{"compound": "Ca₅Se₂I₆", "space_group": "C2/m", "method": "r2SCAN+rVV10", "electron effective mass m* [mₑ]": 0.64}
{"compound": "β-Zn₂V₂O₇", "space_group": "C2/m", "system": "+3.6% shear strain between [010] and [100]", "method": "GLLB-SC", "remark": "doubtful: the cells may differ in a second way, such as a distortion that only some of them made, so their differences needn't come from the stated change", "electron effective mass m* [mₑ]": 2.32}
{"compound": "C₆N₆O₃", "space_group": "P2₁", "method": "r2SCAN+D3(BJ)", "electron effective mass m* [mₑ]": 2.62}
{"compound": "OsF₂I₂", "space_group": "Cmmm", "method": "r2SCAN+rVV10", "remark": "doubtful", "electron effective mass m* [mₑ]": 1.94}
{"compound": "Ba₂VInAl₂S₈", "space_group": "P4̄2m", "method": "r2SCAN+rVV10", "remark": "doubtful", "electron effective mass m* [mₑ]": 3.42}
{"compound": "Sr₄Hf₃O₁₀", "space_group": "I4/mmm", "system": "-1% biaxial strain in the (110) plane", "method": "r2SCAN", "electron effective mass m* [mₑ]": 0.50}
{"compound": "C₂Cl₄N₃Sb", "space_group": "Cmcm", "method": "rVV10", "electron effective mass m* [mₑ]": 0.75}
{"compound": "PbZnS₂O₈", "space_group": "P3̄", "system": "on the lattice of BaZnS2O8", "method": "r2SCAN", "electron effective mass m* [mₑ]": 0.86}